{"compound": "Fe4Co4Ni5", "space_group": "I4/m", "method": "DFT-PBEsol", "density of electronic states g(E) within roughly 0.4 eV on either side of the Fermi level [states/eV per atom]": 0.946, "spin polarisation in the vicinity of the Fermi level [%]": -53.89, "G_Hill [GPa]": 97.85, "modulus of elasticity (Hill average) [GPa]": 256.1, "elastic tensor component C11 [GPa]": 311.6, "elastic tensor component C12 [GPa]": 171.6}
{"compound": "CaLa3Se4", "space_group": "No. 65", "method": "DFT-PBEsol", "density of electronic states g(E) within roughly 0.4 eV on either side of the Fermi level [states/eV per atom]": 0.515}
{"compound": "Y3Al2", "space_group": "No. 127", "method": "DFT-r2SCAN", "density of electronic states g(E) within roughly 0.4 eV on either side of the Fermi level [states/eV per atom]": 1.046}
{"compound": "Mn6Fe5Ge", "space_group": "No. 65", "method": "DFT-r2SCAN", "density of electronic states g(E) within roughly 0.4 eV on either side of the Fermi level [states/eV per atom]": 0.825, "spin polarisation in the vicinity of the Fermi level [%]": 58.72, "maximum site-projected spin moment [μ_B]": 2.611}